Calculated properties

Crystal & Space group & System & Functional & Remark & ε(2+/3+) − Ev [eV] & Ec − ε(2+/3+) [eV] & ε(1+/2+) − Ev [eV] & Ec − ε(1+/2+) [eV] & ε(0/1+) − Ev [eV] & Ec − ε(0/1+) [eV] \\
\hline
ordered Mg0.5Zn0.5Se & P-4m2 & point defect W_i, atomically ordered alloy & HSE06 hybrid DFT & a lower state may be missing; spin-orbit coupling matters here, and is left out; less sure for a partly filled d or f shell; the host's gap may be too narrow; this method missed its lab check & 1.02 & 1.92 & 1.84 & 1.10 & 2.67 & 0.27 \\